When the SmAuGe (10-10) surface (P6_3mc, no. 186) (terminated by a half layer of Sm, with AuGe beneath) is calculated with r²SCAN, the out-of-plane displacement of outer samarium atoms (positive away from the slab centre) is -0.37 Å.
When the α-PbO2-type SnO2 (023) surface (SnO2-terminated, with SnO2 beneath) is calculated with r²SCAN, the out-of-plane displacement of outer tin atoms (positive away from the slab centre) is -0.24 Å.
We ran r²SCAN on the YRhIn (10-10) surface (P-62m, no. 189) (Y-terminated, with Rh beneath) and found that its out-of-plane displacement of outer yttrium atoms (positive away from the slab centre) is -0.24 Å.
When the MoO3 (110) surface (Pna2_1, no. 33) (terminated by a half layer of O, with a half layer of O and Mo2O3 beneath) is calculated with r²SCAN, the out-of-plane displacement of outer oxygen atoms (positive away from the slab centre) is 0.18 Å.
We ran r²SCAN on the (010) surface of CaRhSn2 (Cmcm) (ending in Ca over 2 Sn) and found that its out-of-plane displacement of outer calcium atoms (positive away from the slab centre) is -0.20 Å.
When the (103) surface of Y3Co4B4N3 (I4/mmm) (ending in half a plane of Y over Y and Co) is calculated with r²SCAN, the out-of-plane displacement of outer yttrium atoms (positive away from the slab centre) is -0.16 Å.
When the Sr2Ca3Sb4 (100) surface (P2_1/c, no. 14) (Sb-terminated, with Sr beneath) is calculated with r²SCAN+rVV10, the out-of-plane displacement of outer antimony atoms (positive away from the slab centre) is -0.08 Å.
When the (10-10) surface of La3CuSnS7 (P63) (ending in S over S and La) is calculated with r²SCAN, the out-of-plane displacement of outer sulfur atoms (positive away from the slab centre) is -0.10 Å.
When the BaNdSn2S6 (010) surface (Pmc2_1, no. 26) (S-terminated, with S and Ba beneath) is calculated with r²SCAN, the out-of-plane displacement of outer sulfur atoms (positive away from the slab centre) is -0.09 Å.
When the Zr5Te4 (100) surface (I4/m, no. 87) (Te-terminated, with Zr beneath) is calculated with r²SCAN, the out-of-plane displacement of outer tellurium atoms (positive away from the slab centre) is 0.02 Å.
We ran r²SCAN on the ThCr2Si2-type LaCo2P2 (101) surface (P-terminated, with Co beneath) and found that its out-of-plane displacement of outer phosphorus atoms (positive away from the slab centre) is 0.01 Å.
We ran r²SCAN on the (10-1) surface of AgRu(SO4)2 (C2/m) (ending in O over 3 O) and found that its out-of-plane displacement of outer oxygen atoms (positive away from the slab centre) is 0.20 Å.
We ran r²SCAN on the Y5Ge4 (110) surface (Cmce, no. 64) (terminated by a half layer of Y, with Y and Ge beneath) and found that its out-of-plane displacement of outer yttrium atoms (positive away from the slab centre) is -0.03 Å.
We ran r²SCAN on the KBaAsO4 (100) surface (Pnma, no. 62) (terminated by Ba (out of BaO), with O (out of BaO), K, O, 2 O, As, As, 2 O, O, K, BaO, BaO and K beneath) and found that its out-of-plane displacement of outer barium atoms (positive away from the slab centre) is -0.15 Å.
We ran r²SCAN on the YScAl4 (100) surface (F-43m, no. 216) (terminated by a half layer of Sc, with 2 Al beneath) and found that its out-of-plane displacement of outer scandium atoms (positive away from the slab centre) is -0.25 Å.
When the ScFe6Sn6 (10-11) surface (P6/mmm, no. 191) (terminated by 2 Sn, with 3 Fe beneath) is calculated with r²SCAN, the out-of-plane displacement of outer tin atoms (positive away from the slab centre) is 0.12 Å.
When the (010) surface of GdBiO3 (Cm) (ending in Gd over 2 O) is calculated with r²SCAN, the out-of-plane displacement of outer gadolinium atoms (positive away from the slab centre) is -0.24 Å.
When the brannerite-type MnV2O6 (10-1) surface (O-terminated, with O and VO beneath) is calculated with r²SCAN+U, the out-of-plane displacement of outer oxygen atoms (positive away from the slab centre) is -0.13 Å.
When the Chevrel-phase TbMo6S8 (10-11) surface (terminated by a half layer of Tb, with S beneath) is calculated with r²SCAN, the out-of-plane displacement of outer terbium atoms (positive away from the slab centre) is -1.72 Å.
We ran r²SCAN on the (110) surface of PbF2 (Fm-3m) (ending in half a plane of PbF2 over PbF2) and found that its out-of-plane displacement of outer lead atoms (positive away from the slab centre) is -0.16 Å and its out-of-plane displacement of outer fluorine atoms (positive away from the slab centre) is -0.22 Å.
We ran r²SCAN on the LiBiF6 (01-12) surface (R-3, no. 148) (terminated by a half layer of F, with 2 F and LiBi beneath) and found that its out-of-plane displacement of outer fluorine atoms (positive away from the slab centre) is 0.07 Å.
When the Na2SrMg(PO4)2 (110) surface (C2/c, no. 15) (terminated by O (out of NaPO2), with O, NaPO, NaPO (out of NaPO2) and O beneath) is calculated with r²SCAN, the out-of-plane displacement of outer oxygen atoms (positive away from the slab centre) is -0.36 Å.
When the BaNiGe (101) surface (Pnma, no. 62) (Ba-terminated, with BaGe beneath) is calculated with r²SCAN, the out-of-plane displacement of outer barium atoms (positive away from the slab centre) is -0.31 Å.
When the Cr(SO4)F (11-1) surface (C2/c, no. 15) (O-terminated, with S, O and 2 O beneath) is calculated with r²SCAN+U, the out-of-plane displacement of outer oxygen atoms (positive away from the slab centre) is -0.01 Å.
When the Sr3AlSb3 (100) surface (Cmce, no. 64) (terminated by 2 Sr, with 2 Sb beneath) is calculated with r²SCAN+rVV10, the out-of-plane displacement of outer strontium atoms (positive away from the slab centre) is -0.14 Å.
When the HfRuSi (10-10) surface (P-62m, no. 189) (Hf-terminated, with Si beneath) is calculated with r²SCAN, the out-of-plane displacement of outer hafnium atoms (positive away from the slab centre) is -0.18 Å.
We ran r²SCAN on the Y5Pd2In4 (100) surface (Pbam, no. 55) (Y-terminated, with In beneath) and found that its out-of-plane displacement of outer yttrium atoms (positive away from the slab centre) is -0.36 Å.
We ran r²SCAN on the Sr3MgTa2O9 (0001) surface (P-3m1, no. 164) (terminated by a half layer of Mg, with SrO3 beneath) and found that its out-of-plane displacement of outer magnesium atoms (positive away from the slab centre) is -0.46 Å.
When the Ba3FeN3 (10-11) surface (P6_3/m, no. 176) (Ba-terminated, with Ba and N beneath) is calculated with r²SCAN, the out-of-plane displacement of outer barium atoms (positive away from the slab centre) is -0.13 Å.
When the Sr2YNbO6 (10-1) surface (P2_1/c, no. 14) (O-terminated, with O and O beneath) is calculated with r²SCAN, the out-of-plane displacement of outer oxygen atoms (positive away from the slab centre) is -0.36 Å.
When the ScGeSe (001) surface (P4/nmm, no. 129) (Se-terminated, with Sc beneath) is calculated with r²SCAN, the out-of-plane displacement of outer selenium atoms (positive away from the slab centre) is 0.12 Å.
We ran r²SCAN on the Ba2NbN3 (010) surface (C2/c, no. 15) (terminated by 2 Ba, with 2 N, 2 Ba and 2 N beneath) and found that its out-of-plane displacement of outer barium atoms (positive away from the slab centre) is -0.13 Å.